Calculated properties

We ran PBE+D3(BJ) on a two-dimensional structure of ordered InSe₀.₅S₀.₅ (space group R3m) (1L) and found that its electron effective mass is 0.22 electron masses. We ran GGA-PBEsol on a neutral Al vacancy (site 2 of 3) in Ag2Al5 (space group R-3m) (28-atom cell, Ag-rich) and found that its formation energy is 0.71 eV. When the (001) Al1 N1 surface (space group Fm3̄m) (d_slab = 14.2 Å) is calculated with DFT-LDA, the ionization energy is 5.03 eV. As measured, Al1 N1 (P63mc) has an ionisation energy of 9.5 eV (air-exposed epitaxial film, unchanged after sputter and anneal, synchrotron ARUPS). We ran HSE on the (001) rocksalt SnSe surface (space group Fm3̄m) (d_slab = 8.9 Å) and found that its calculated smallest direct gap is 0.531 eV. As measured, bulk SnSe (Pnma) has a smallest direct gap of 1.3 eV (bulk).